r2SCAN run on MgTi3N4 (I4/mmm) finished: magnetic moment per atom = 0.00 μB per atom
r2SCAN run on kesterite Ag2FeSnS4 finished: site magnetic moment (max.) = 3.27 Bohr magnetons, saturation magnetisation μ_0M_s = 0.00 T, min(E_non-FM) − EFM = -12 meV per magnetic atom